According to DFT (PBEsol), a (001)-oriented MoSi2-type AlAu2 surface (4.4 Å thick film) has a work function of 4.76 eV.

According to DFT (r2SCAN), a (110)-oriented Co1 Ni1 Pd2 surface [#25] (8.5 Å thick film) has a work function of 4.92 eV.